{"formula": "RbNa2CrO4", "sg": "P21/m", "xc": "r²SCAN+U", "remark": "the magnetic order is undecided", "maximum local moment m_max [μB]": 0.78, "μ_0M_s [T]": 0.09, "energy gain of the FM state over the most stable alternative spin configuration [meV per magnetic atom]": 0.0}
{"formula": "Mg2AgAlPo4", "sg": "I-42m", "case": "temperature: 300", "xc": "Boltzmann equation in PET-MAD, on a structure that the potential relaxed and DFT didn't", "direction-averaged lattice thermal conductivity at 300 K from the phonon BTE with a machine-learning interatomic potential [W m-1 K-1]": 2.78, "κL along the highest-κL direction (BTE, MLIP, 300 K) [W m-1 K-1]": 2.93, "lowest directional lattice thermal conductivity at 300 K from the Boltzmann transport equation with a machine-learning interatomic potential [W m-1 K-1]": 2.70, "anisotropy factor κ_lat(max)/κ_lat(min) at T = 300 K from the BTE with MLIP force constants": 1.09, "MLIP-BTE average κ_lat at 300 K with no isotope scattering [W m-1 K-1]": 2.78, "avg. phonon linewidth/frequency (300 K, BTE, ML potential) [%]": 1.50}